Calculated properties

| Compound | Space group | System | Theory | Result |
|---|---|---|---|---|
| Cd5Zn | P-6m2, no. 187 | - | DFT-PBEsol | DOS within ~0.2 eV of E_F 0.253 states/eV per atom; polarization-averaged intraband plasma energy 7.103 eV; Drude ħω_p (ab-plane component) 6.819 eV; ω_p ∥ c 7.640 eV; orientationally averaged ρλ figure of merit 12.85 10⁻¹⁶ Ω m²; basal-plane resistivity scaling figure of merit (ρ_0λ) 13.29 10⁻¹⁶ Ω m² |
| CaCd3Zn | I4mm, no. 107 | - | SevenNet-0 (machine-learned potential) | G_H 7.58 GPa; E_VRH 21.41 GPa; elastic stiffness c11 43.21 GPa; elastic stiffness c12 39.44 GPa; elastic stiffness c13 35.75 GPa; elastic stiffness c33 57.18 GPa |
| MgZnSSe | P63mc, no. 186 | - | GLLB-SC | calculated minimum direct band gap 3.407 eV |
| AgSn2 | Fm-3m, no. 225 | -0.8% biaxial strain in the (111) plane | PET-OMAD-S (machine-learned potential) | lowest zone-centre optic mode frequency (negative when imaginary) 92.35 cm^-1 |
| Ca2Zn3S4Te | R3m | - | PET-OMAD-S (machine-learned potential) | lowest zone-centre optic mode frequency (negative when imaginary) -29.10 cm^-1 |
| RbK2H2F | I4/mmm, no. 139 | +0.75% biaxial strain in the (001) plane | optB88-vdW | E_strained − E_unstrained 0.223 meV per atom; mean biaxial stress (tension positive) 0.380 GPa |
| Pd2In3 | P-3m1 | -2.4% biaxial strain in the (0001) plane | PET-OMat-S (machine-learned potential) | lowest zone-centre optic mode frequency (negative when imaginary) 83.08 cm^-1 |
| La2C2P4ClF | Pm, no. 6 | - | hybrid DFT (HSE06) | cell volume per atom 22.0 A^3/atom |